We ran DFT-r2SCAN on interstitial O in Sc3ZrN3 (I-43m) and found that its change of the cell's net moment with one O atom added is 0.00 μB.